[LAK with a full core hole on r2SCAN geometries] amorphous mixed oxide of indium, gallium and zinc in the atomic proportions 3:2:1, O atom (neighbours Ga at 1.85 Å (which has 5 O), In at 2.16 Å (6 O), In at 2.23 Å (6 O)), melt-quench model no. 3, without defects, 1 eV smearing, energy calibration from the experimental ZnO peak position (remark: such values missed their lab check; a learned potential made the glass): peak energy of the O K-edge absorption (5th of 5 peaks) = 545.4 eV
[LAK with a full core hole on r2SCAN geometries] amorphous In-Zn oxide (In:Zn = 1:2), O atom (neighbours Zn at 1.99 Å (which has 4 O), Zn at 2.09 Å (4 O), In at 2.10 Å (5 O), In at 2.25 Å (6 O); 1.68 Å from the defect) at an O vacancy (charge +2; the missing O was bonded to 2 In and 2 Zn; nearest metals Zn at 1.9 Å, In at 1.9 Å, Zn at 2.0 Å, In at 2.5 Å and Zn at 3.0 Å), 1 eV broadening, energy scale calibrated to ZnO's measured peak (remark: such values missed their lab check; a learned potential made the glass): peak energy of the O K-edge absorption (5th of 5 peaks) = 546.4 eV
[r2SCAN with a full core hole] amorphous mixed oxide of indium, gallium and zinc in the atomic proportions 1:4:1, O atom (neighbours Ga at 1.91 Å (which has 5 O), Ga at 2.02 Å (4 O), In at 2.32 Å (6 O), In at 2.35 Å (6 O); 1.75 Å from the defect) at an O vacancy (charge +2; the missing O was bonded to 3 Ga; nearest metals Ga at 1.6 Å, Ga at 2.3 Å, Ga at 3.0 Å, Ga at 3.2 Å and Ga at 3.3 Å), 1 eV smearing, energy calibration from the experimental ZnO peak position (remark: such values missed their lab check; a learned potential made the glass; includes a lasting rearrangement of the glass): peak energy of the O K-edge absorption (5th of 5 peaks) = 545.4 eV
[LAK with a full core hole on r2SCAN geometries] amorphous In-Zn oxide (In:Zn = 2:1), O atom (neighbours Zn at 2.07 Å (which has 4 O), Zn at 2.07 Å (4 O), In at 2.10 Å (5 O), In at 2.11 Å (6 O)), defect-free, quenched sample 2, 1 eV broadening, energy scale calibrated to ZnO's measured peak (remark: such values missed their lab check; a learned potential made the glass): peak energy of the O K-edge absorption (5th of 5 peaks) = 544.4 eV
[LAK with a full core hole on r2SCAN geometries] amorphous InGaO_x (In/Ga = 2/1), O atom (neighbours Ga at 1.92 Å (which has 5 O), In at 2.04 Å (5 O), In at 2.13 Å (5 O)), melt-quench model no. 3, without defects, 1 eV smearing, energy calibration from the experimental ZnO peak position (remark: such values missed their lab check; a learned potential made the glass): peak energy of the O K-edge absorption (5th of 5 peaks) = 544.9 eV
[LAK with a full core hole on r2SCAN geometries] amorphous InGaO_x (In/Ga = 1/2), O atom (neighbours Ga at 1.75 Å (which has 3 O), In at 2.15 Å (5 O), In at 2.26 Å (7 O); 2.79 Å from the defect) at an O vacancy (charge +2; the missing O was bonded to 2 Ga; nearest metals Ga at 2.2 Å, Ga at 2.7 Å, Ga at 2.9 Å, In at 3.4 Å and In at 3.5 Å), 1 eV smearing, energy calibration from the experimental ZnO peak position (remark: such values missed their lab check; a learned potential made the glass): peak energy of the O K-edge absorption (5th of 7 peaks) = 540.2 eV, peak energy of the O K-edge absorption (6th of 7 peaks) = 543.5 eV, peak energy of the O K-edge absorption (7th of 7 peaks) = 546.5 eV